compound & case & theory & remark & result \\
\hline
amorphous In-Zn mixed oxide with a molar In-to-Zn ratio of 1:2 & Zn atom (bonded to 4 O; 3.87 Å from the defect) at an O vacancy holding one H (charge -1; as H on metal; the missing O was bonded to 4 In; nearest metals In at 1.9 Å, In at 2.2 Å, In at 2.3 Å, In at 2.7 Å and Zn at 2.9 Å) & r²SCAN & such values missed their lab check; a learned potential made the glass; it may ionize in a larger cell; metals trap two of the electrons, and in HSE06 such forms are almost never as stable as charge +1 & ⁶⁷Zn quadrupolar coupling constant C_Q -16.9 MHz; η_Q 0.34 \\
the gas-phase dissociation MoO2Cl2(AsH3)⁺ → MoOCl2(AsH3) + O⁺ & - & ωB97M-V//ωB97X-D3(BJ) & not checked against measurements; a ground state's spin is unsure & dissociation energy at 0 K 9.95 eV \\
amorphous InGaZnO4 & O atom (bonded to 2 In and 2 Zn; 3.49 Å from the defect) at interstitial H (charge -1; as a hydroxyl; nearest metals Zn at 2.4 Å, Ga at 2.6 Å, In at 2.6 Å, In at 2.9 Å and Zn at 3.2 Å) & r²SCAN & not checked against measurements; a learned potential made the glass; it may ionize in a larger cell; metals trap two of the electrons, and in HSE06 such forms are almost never as stable as charge +1; includes a lasting rearrangement of the glass; without the cell's charged background, about 0.2 eV higher per unit of positive charge; with the core hole its sign may differ & O 1s XPS binding energy shift (initial-state approximation) referenced to the mean of all O sites in the defect-free film 0.40 eV; O 1s binding energy shift in the initial-state approximation, relative to the same atom without the defect 0.33 eV \\
aqueous cleavage of the As-O bond of As(OH)2-OAs(OH)2 (a cluster model of the native oxide of a III-V compound of As) by F⁻ & 3 further explicit waters, etchant at 1 mol/L, associative path & LC-ωPBE-D3(BJ)/SMD//B3LYP-D4 & this method missed its lab check; the vibrations don't confirm a saddle & relative Gibbs energy of TS1 (As-F formation, 25 °C, separated reactants taken as zero) 61.1 kJ mol⁻¹ \\
β-ZrF4 (-111) surface & reaction Zr(CO)2* + 4 F* → Zr vacancy + ZrF4(CO)2(g) at a top Zr atom (originally bonded to 6 F), 1.80 nm² cell & HSE06-D3(BJ)//r2SCAN+rVV10 & not checked against measurements; a state may be metastable & etch product desorption energy 2.13 eV \\
clean Al(111) & Cl atom (in Cl2MoO2; bonded to Mo) of reacted MoO2Cl2 (split into ClMo (on Al), 2 × O (on Al) and Cl (on Al)), coverage 0.91 per nm² & RPBE ΔSCF on r2SCAN+rVV10 geometries & not checked against measurements; other products may be lower & Cl 2p3/2 binding energy shift relative to Cl bonded to Mo in gas-phase MoO2Cl2 (work function of the adsorbate-free surface added) -4.20 eV \\
amorphous SiO2 with 4.1×10¹⁴ OH/cm² & reaction O-H* + Hf(OtBu)4 → O-Hf(OtBu)3* + tBuOH (Hf(OtBu)4 = tetrakis(tert-butoxo)hafnium) at a full inhibitor layer of acetic acid (bound by AcOH + OH* → C2H3O2* + H2O; 3.4 per nm²), 1.45 nm² cell & optB88-vdW//r2SCAN+rVV10 & not checked against measurements; one patch of a glass that a learned potential made; the separated products may be too high; the slab has a lower form & overall energy change of reaction from isolated reactants to isolated products -0.86 eV \\
Sn on Zn's site with added H near the interface of amorphous Al2O3 on amorphous InGaZn4O7 & 2.3 Å into the amorphous InGaZn4O7 from interface 1 & TASK & one site in one model; shallow levels aren't counted & preferred charge state for a Fermi level at the valence band top of amorphous InGaZn4O7 3 e; q at E_F = E_CBM of amorphous InGaZn4O7 1 e \\